{"formula": "PdTe2", "sg": "Cmce", "xc": "DFT-HSE06", "theoretical band gap energy E_g of the free-standing monolayer [eV]": 0.43}
{"formula": "Gd1.5Dy0.5O3", "sg": "Ia-3", "case": "random alloy", "xc": "DFT-HSE06", "remark": "4f levels left out", "theoretical electronic band gap [eV]": 5.23}
{"formula": "Mg2OSe", "sg": "Pmmn", "case": "Mg vacancy, Wyckoff position 2a (0.25, 0.25, 0.17)", "xc": "r²SCAN with HSE06 band edges", "remark": "further charges may be stable", "unpaired electron count at charge -1": 1, "unpaired electron count at charge -2": 0.00}
{"formula": "zinc-blende GaAs", "case": "Cu-Te pair (Cu_Ga–Te_As)", "xc": "DFT-HSE06", "binding energy (Fermi level at the valence band maximum, > 0 is attractive) [eV]": 0.45, "binding energy (Fermi level in the middle of the gap, > 0 is attractive) [eV]": 0.89, "binding energy (Fermi level at the conduction band minimum, > 0 is attractive) [eV]": 0.89, "binding energy (neutral pair from neutral constituents, > 0 is attractive) [eV]": 1.80}